Computed values

HISS predicts that O_i point defect near the interface of a-HfO2 on a-InGaZn4O7 (d = 0.1 Å from interface 2 into a-HfO2, bonding: 1 O (q = +2), 2 Hf + 1 In (q = -2)) (remark: one site in one model; a metastable level in HSE06; the defect moves or rebonds away from this site; not converged with the cell's size; the same calculation in HSE06 missed its lab check) has a (+1/-2) charge transition level above the VBM of amorphous InGaZn4O7 of 2.18 eV.